First-principles data

formula; space group; system; method; remark; formation energy E_f [eV]
Zr₃Hf; No. 187; neutral Zr vacancy (next to 12 Zr), Zr-rich limit, 36-atom supercell; PET-OMat-S (machine-learned potential); -; 2.2
Zn₂MgO₃; No. 36; neutral O vacancy (site 3 of 3), 24-atom cell, chemical potentials of the pure elements; PBE+D3; doubtful: it includes the strain energy of another functional's geometry; 4.3
Ga₂PAs; No. 8; neutral Cu in an interstitial position, biaxially strained by -0.75% in the (112̄0) plane ({110} in cubic notation), cell of 36 atoms, elemental reference states; DFT (PBEsol); -; 1.9
SnCdGe₂Te₂; No. 160; neutral Sn antisite on the Te site (next to 3 Cd), 24-atom cell, chemical potentials of the pure elements; rev-vdW-DF2; -; 1.1
CaB₆; No. 221; neutral B vacancy, B-rich limit, 56-atom supercell; DFT (r2SCAN); -; 4.7
WNbSe₄; No. 187; neutral Nb vacancy, 24-atom cell, chemical potentials of the pure elements; r2SCAN+D3(BJ); -; 4.5
Nb2S3Se; P3m1; neutral Se-on-S antisite (site 1 of 3), 24-atom cell, from the pure elements; PET-OMat-S (machine-learned potential); doubtful: it includes the strain energy of another functional's geometry; 0.4
Mo2SSe3; P-3m1; neutral S-on-Mo antisite (next to 3 S and 3 Se), 36-atom cell, from the pure elements; PBE+D3(BJ); -; 5.5
ZrTe₂; No. 164; neutral Li in an interstitial position, Te-rich limit, 27-atom supercell; DFT (PBE); doubtful: it includes the strain energy of another functional's geometry; -1.2
SnGe; No. 69; neutral C in an interstitial position, (001) biaxial strain ε = +3%, 36-atom cell, Sn-rich limit; MACE-MPA-0 (machine-learned potential); -; 2.1
Mg2Sn3O8; P63mc; neutral O vacancy (next to 3 Sn), 26-atom cell, from the pure elements; MACE-MPA-0 (machine-learned potential); -; 4.3
Ni₆FeSb; No. 123; neutral Fe vacancy, 32-atom cell, chemical potentials of the pure elements; DFT (PBEsol); -; 1.9
InSc₂N₃; No. 164; neutral Sc vacancy (site 1 of 2), 36-atom cell, chemical potentials of the pure elements; DFT (PBE); -; 8.8
TiZr₂N₃; No. 164; neutral Ti vacancy, 24-atom cell, chemical potentials of the pure elements; DFT (PBEsol); -; 4.0
BeK₄PAs; No. 160; neutral P antisite on the Be site, 28-atom cell, chemical potentials of the pure elements; DFT (PBE); -; 0.4
B₂NP; No. 156; neutral N vacancy, 36-atom cell, chemical potentials of the pure elements; DFT-LDA; doubtful: it includes the strain energy of another functional's geometry; 3.2
TiTa₃C₄; No. 221; neutral C vacancy (next to 6 Ta), 32-atom cell, chemical potentials of the pure elements; DFT (PBE); -; 0.5
BiSnSbTe₄; No. 160; neutral Sn antisite on the Bi site, 28-atom cell, chemical potentials of the pure elements; r2SCAN+rVV10; doubtful: it includes the strain energy of another functional's geometry; 0.1
Cd₃SeTe₂; No. 186; neutral Se vacancy, 36-atom cell, chemical potentials of the pure elements; DFT (PBE); -; 2.4
Bi₅SbTe₉; -; neutral Te vacancy (site 5 of 9) in a sheet, 30-atom cell, chemical potentials of the pure elements; PET-OMAD-S (machine-learned potential); -; 1.3
HfZr2N3; I4/mmm; neutral N vacancy (next to 1 Hf and 5 Zr), 30-atom cell, from the pure elements; DFT (r2SCAN); doubtful: it includes the strain energy of another functional's geometry; 3.7
SnGe₂Te₃; No. 8; neutral Te vacancy (site 3 of 3), 24-atom cell, chemical potentials of the pure elements; DFT (PBE); -; 2.1
MoWSSe₃; No. 156; neutral S antisite on the W site, 24-atom cell, chemical potentials of the pure elements; RPBE; doubtful: it includes the strain energy of another functional's geometry; 6.1
Ga₈AuSb; No. 5; neutral Ga vacancy (3-fold site), 30-atom cell, chemical potentials of the pure elements; DFT (PBE); -; 0.4